Simulation summary

Ca3Pt8As (R3m)
functional: r²SCAN
nearest neighbours (Pt–As): 2.45 Å
nearest neighbours (Pt–Pt): 2.63 Å
nearest neighbours (Ca–Pt): 2.99 Å

NH4NiPO4·6H2O (Pmn21)
functional: r2SCAN+U+rVV10
volume: 7.9 Å³ per atom